First-principles data

MACE-MPA-0 (machine-learned potential) predicts that Mg2PdO4 (space group Cmmm, #65) (remark: without LO-TO splitting) has a highest phonon wavenumber at q = 0 (without LO–TO splitting) of 482 cm-1. PET-OMat-S (machine-learned potential) predicts that AgSbSe (space group C2/m) (on the lattice of AgSbTe) (remark: doubtful: a control may not isolate what it is meant to, or may not be quite as described; without LO-TO splitting) has a highest phonon wavenumber at q = 0 (without LO–TO splitting) of 172 cm-1. DFT-r2SCAN gives Y2IrSi (space group Amm2, #38) (ε_[001] = +2%, uniaxial) (remark: without LO-TO splitting) a highest phonon wavenumber at q = 0 (without LO–TO splitting) of 327 cm-1. DFT (LDA) gives ZrRuTe (space group F-43m) (remark: without LO-TO splitting) a highest phonon wavenumber at q = 0 (without LO–TO splitting) of 221 cm-1. DFT-r2SCAN gives HfNbRuZn (space group I4/mmm, #139) (remark: without LO-TO splitting) a highest phonon wavenumber at q = 0 (without LO–TO splitting) of 218 cm-1. PBE0-1/3 predicts that LiThNSe (space group R-3m, #166) (+6.75% shear deformation between [11-20] and [1-100]) (remark: without LO-TO splitting) has a highest phonon wavenumber at q = 0 (without LO–TO splitting) of 589 cm-1. DFT-r2SCAN gives NaYIn2Cl6 (space group R3, #146) (remark: without LO-TO splitting) a highest phonon wavenumber at q = 0 (without LO–TO splitting) of 275 cm-1. DFT-r2SCAN gives Al6NP5 (space group Pmm2, #25) (remark: without LO-TO splitting) a highest phonon wavenumber at q = 0 (without LO–TO splitting) of 654 cm-1. DFT-r2SCAN predicts that LaNiCu2 (space group R3m) (remark: without LO-TO splitting) has a highest phonon wavenumber at q = 0 (without LO–TO splitting) of 243 cm-1. DFT-r2SCAN gives WZnAl2 (space group I-4m2, #119) (+2% biaxial strain in (001), no Poisson relaxation) (remark: without LO-TO splitting) a highest phonon wavenumber at q = 0 (without LO–TO splitting) of 334 cm-1. DFT-r2SCAN predicts that PNO (space group I212121) (+1.6% uniaxial strain along [100]) (remark: without LO-TO splitting) has a highest phonon wavenumber at q = 0 (without LO–TO splitting) of 1289 cm-1. DFT-PBEsol predicts that MnFe2Si3 (space group Cmmm) (remark: without LO-TO splitting) has a highest phonon wavenumber at q = 0 (without LO–TO splitting) of 464 cm-1. EAM (force field) gives Ta2Co (space group I4/mcm, #140) (-3% biaxial strain in (001), no Poisson relaxation) (remark: without LO-TO splitting) a highest phonon wavenumber at q = 0 (without LO–TO splitting) of 323 cm-1. DFT-HSE06 predicts that Ba2MgInZn2Ga4 (space group C222) (-1.5% biaxial strain in the (001) plane) (remark: without LO-TO splitting) has a highest phonon wavenumber at q = 0 (without LO–TO splitting) of 240 cm-1. DFT-PBEsol gives Ba2TaS2Se2 (space group I4/mmm, #139) (remark: without LO-TO splitting) a highest phonon wavenumber at q = 0 (without LO–TO splitting) of 389 cm-1. PET-MAD-S 1.6 (machine-learned potential) predicts that La2W4SiGe3C2 (space group I4mm) (-0.8% uniaxial strain along [110]) (remark: without LO-TO splitting) has a highest phonon wavenumber at q = 0 (without LO–TO splitting) of 781 cm-1.